{"formula": "Pca2₁ Hf0.25Zr0.75O2 with 6.25% Sr on cation sites, compensated by vacancies on 3.12% of O sites", "case": "stress-free, one quasi-random Zr23Hf7Sr2O62 cell", "xc": "DFT (LDA)", "remark": "not checked against measurements", "lattice constant a [Å]": 5.227, "unit-cell parameter b [Å]": 5.011, "cell parameter c [Å]": 5.073}